SrMg2Ta2O8 (space group R3m) | r2SCAN | calculated band gap 4.04 eV
CaCuO2 (space group P4/mmm), +3.6% shear strain between [001] and [100] | HSE06 | calculated band gap 0.00 eV; vs experimental value: unstrained CaCuO2 (P4/mmm): band gap 1.5 eV
ordered Mg0.5Cd0.5S0.5Te0.25Se0.25 (space group Pm) | r2SCAN | calculated band gap 1.71 eV
ZrNbSi2As2 (space group P4mm) | M06-SX | calculated band gap 0.00 eV
C12H18Cd2Cl4N6Te2 (space group P-1) | PBEsol+D3 | calculated band gap 1.89 eV
LuPd5Al2 (space group I4/mmm) | PBEsol | calculated band gap 0.00 eV
Pb2CdSnTe4 (space group R3m) | TPSS | calculated band gap 0.34 eV
SrMgLi2Ga2 (space group P-3m1) | r2SCAN | calculated band gap 0.00 eV
BaNiTe2O8 (space group R-3), spins up-up-down | HSE06 | calculated band gap 2.45 eV
Sr2LuBiO6 (space group C2/m) | RS-DDH | calculated band gap 4.13 eV
Ga2Se2Te (space group I4_1md), +0.75% biaxial strain in the (001) plane | r2SCAN | calculated band gap 2.11 eV
ordered RbTe0.75Se0.25 (space group Pm), +3% biaxial strain in the (001) plane, other dimensions held | HSE06 | calculated band gap 1.75 eV
Rb2LiAlH6 (space group Fm-3m) | HSE06 | calculated band gap 3.29 eV
CH4N2Se (space group Pmc2_1), on the lattice of CH4N2S | HSE06+D3 (remark: doubtful: a control may not isolate what it is meant to, or may not be quite as described) | calculated band gap 3.98 eV
PbSi2Ge3 (space group F222) | PBEsol | calculated band gap 0.00 eV
Na2LiSbS4 (space group I-4) | r²SCANh | calculated band gap 3.23 eV
barium zincate (BaZnO2) (space group P3_121), +2% uniaxial strain along [0001] | HSE06 | calculated band gap 3.88 eV
ordered YP0.2As0.8 (space group Immm) | vdW-DF-cx | calculated band gap 0.00 eV
Nb3S2 (space group I4/mmm) | HSE06 | calculated band gap 0.00 eV
ZnSe (space group P63mc) | PBEsol | calculated band gap 1.25 eV; vs experimental value: ZnSe (F-43m): band gap 2.67 eV (300 K, direct)
ScGe2BiTe5 (space group P3m1) | evGW@r²SCAN | calculated band gap 0.98 eV
CoAu2AgIn (space group P3m1) | PBEsol | calculated band gap 0.00 eV
Zn3S2Se (space group P63mc), at 2 GPa | LDA | calculated band gap 1.89 eV
Ta4CrFe3 (space group I4/mmm) | PBEsol | calculated band gap 0.00 eV